First-principles data

crystal	space group	functional	highest polar LO phonon frequency [1/cm]
KCdZn2(BO3)2F	P-31c	r2SCAN meta-GGA	1356
double perovskite Sr2CoNbO6	No. 225	r2SCAN+U	779
MgTiNi2Bi2	No. 122	r2SCAN meta-GGA	258
NiGaF6	No. 148	r2SCAN+U and PBEsol+U	640